Computed values

bare amorphous HfO2, reaction Ru(EtCp)2 → Ru(EtCp)* + EtCp* (Ru(EtCp)2 = bis(ethylcyclopentadienyl)ruthenium), 1.19 nm² cell
functional: r2SCAN+rVV10
remark: one patch of a glass that a learned potential made
net Bader charge of the reacting O atom at the TS: -1.30 e
net Bader charge of the reacting Hf atom at the TS: 2.66 e
net Bader charge of the reacting Ru atom at the TS: 0.72 e

amorphous SiO2 with 4.1 OH per nm², reaction O-H* + HfCl4 → O-HfCl3* + HCl at a full inhibitor layer of phenylphosphonic acid (bound by PhPO3H2 + OH* → PC6H6O3* + H2O; 3.4 per nm²), less one molecule per cell,, 1.45 nm² cell
functional: r2SCAN+rVV10
remark: one patch of a glass that a learned potential made; the slab has a lower form
net Bader charge of the reacting O atom at the TS: -1.53 e
net Bader charge of the reacting H atom at the TS: 0.39 e
net Bader charge of the reacting Hf atom at the TS: 2.56 e
net Bader charge of the reacting Cl atom at the TS: -0.37 e

amorphous Al2O3 with a surface F density of 7.2 nm⁻², reaction Ru(PhEt)(Et-chd) → Ru(PhEt)* + Et-chd (Ru(PhEt)(Et-chd) = (1-ethyl-1,4-cyclohexadiene)(ethylbenzene)ruthenium), surface cell area 1.11 nm²
functional: r2SCAN+rVV10
remark: crowded by its periodic images; one patch of a glass that a learned potential made; the saddle may be that of another motion; the slab has a lower form
net Bader charge of the reacting O atom at the TS: -1.72 e
net Bader charge of the reacting Ru atom at the TS: 0.19 e

TiN(111), with a full layer of O in the places of the next N, and H on one O in three, carrying the product of O-H* + Ru(dmbd)(CO)3 → O-Ru(CO)3(dmbd·H)*, reaction Ru(CO)3(dmbd·H)* + H2 → RuH(CO)3(dmbd·H)* + H* (with that H on an atom that held the fragment), surface cell area 0.93 nm²
functional: r2SCAN+rVV10
net Bader charge of the reacting O atom at the TS: -1.25 e
net Bader charge of the reacting Ru atom at the TS: 1.04 e

clean (110) facet of Mo, reaction MoO2Cl2 → MoOCl2* + O* at a full inhibitor layer of CF3C2H4SH (bound by CF3C2H4SH → C3H4SF3* + ½ H2; 5.9 per nm²), less one molecule per cell,, surface cell area 1.54 nm²
functional: r2SCAN+rVV10
remark: the inhibitors move aside, over an unknown barrier; the reference layer relaxed to a lower form
net Bader charge of the reacting O atom at the TS: -1.11 e

Co native oxide surface model: wurtzite CoO(0001), 5.7 OH/nm², all bridging, reaction O-[C6H11]* + Ru(EtCp)2 → O-Ru(EtCp)* + [C6H11]EtCp* (Ru(EtCp)2 = bis(ethylcyclopentadienyl)ruthenium) at a full inhibitor layer of 3-hexyne (bound by hexyne + H* → C6H11*; 2.8 per nm²), less one molecule per cell,, surface cell area 1.40 nm²
functional: r2SCAN+rVV10
remark: an unconfirmed saddle
net Bader charge of the reacting O atom at the TS: -1.24 e
net Bader charge of the reacting Ru atom at the TS: 0.73 e

amorphous Ta2O5 with 4.7 OH per nm², carrying the product of O-H* + Ru(EtCp)(dmpd) → O-Ru(EtCp)* + Hdmpd, reaction Ru(EtCp)* + H2 → RuH(EtCp)* + H* (with that H on an atom that held the fragment), 1.27 nm² cell
functional: r2SCAN+rVV10
remark: one patch of a glass that a learned potential made; the precursor's own reaction is doubtful; the slab has a lower form
net Bader charge of the reacting O atom at the TS: -1.24 e
net Bader charge of the reacting Ru atom at the TS: 0.69 e

a-TiO2, 4.1 OH·nm⁻², with O-Ru(C5H5)(CO)2* from CpRu(CO)2Et (O-H* + RuCpEt(CO)2 → O-Ru(C5H5)(CO)2* + C2H6), reaction Ru(C5H5)(CO)2* + H2 → RuH(C5H5)(CO)2* + H* (with that H on an atom that held the fragment), surface cell area 1.46 nm²
functional: r2SCAN+rVV10
remark: one patch of a glass that a learned potential made
net Bader charge of the reacting O atom at the TS: -1.02 e
net Bader charge of the reacting Ru atom at the TS: 0.96 e

a-WO3 with 4.1 OH/nm² (W native oxide model), reaction O-[C5H13O2Si]* + HfCl4 → O-HfCl3* + [C5H13O2Si]Cl at a full inhibitor layer of trimethoxy(propyl)silane (bound by Si(nPr)(OMe)3 + H* → SiC5H13O2* + CH4O; 2.0 per nm²), less one molecule per cell,, surface cell area 1.46 nm²
functional: r2SCAN+rVV10
remark: an unconfirmed saddle; one patch of a glass that a learned potential made
net Bader charge of the reacting O atom at the TS: -1.11 e
net Bader charge of the reacting Si atom at the TS: 3.12 e
net Bader charge of the reacting Hf atom at the TS: 2.55 e
net Bader charge of the reacting Cl atom at the TS: -0.68 e

m-ZrO2(-111) hydroxylated with 4.5 bridging OH nm⁻², reaction Zr(NMe2)4 → Zr(NMe2)3* + NMe2* (Zr(NMe2)4 = tetrakis(dimethylamido)zirconium) at a full inhibitor layer of aniline (bound by aniline + OH* → C6H6N* + H2O; 2.3 per nm²), less one molecule per cell,, surface cell area 1.33 nm²
functional: r2SCAN+rVV10
net Bader charge of the reacting O atom at the TS: -1.32 e
net Bader charge of the reacting N atom at the TS: -1.24 e

GaN(0001) fully covered by OH and H2O in a 3:1 ratio, one per top Ga site, reaction O-H* + Hf(NMe2)4 → O-Hf(NMe2)3* + HNMe2 (with further changes of bonds; Hf(NMe2)4 = tetrakis(dimethylamido)hafnium), surface cell area 1.05 nm²
functional: r2SCAN+rVV10
remark: the polar slab has an unscreened field; the slab has a lower form
net Bader charge of the reacting O atom at the TS: -1.33 e
net Bader charge of the reacting H atom at the TS: 0.56 e
net Bader charge of the reacting Hf atom at the TS: 2.47 e
net Bader charge of the reacting N atom at the TS: -1.23 e

amorphous RuO2 film on Ru(0001) bearing 3.8 OH/nm² (model of the native oxide on Ru), reaction C4H12NSi* + H2 → C4H13NSi + H* at a full inhibitor layer of bis(dimethylamino)dimethylsilane (bound by SiMe2(NMe2)2 + H* → SiC4H12N* + C2H7N; 1.9 per nm²), surface cell area 1.57 nm²
functional: r2SCAN+rVV10
remark: one patch of a glass that a learned potential made; the reference surface relaxed to a lower form
net Bader charge of the reacting O atom at the TS: -1.29 e
net Bader charge of the reacting Ru atom at the TS: 1.70 e
net Bader charge of the reacting Si atom at the TS: 3.00 e
net Bader charge of the reacting N atom at the TS: -1.32 e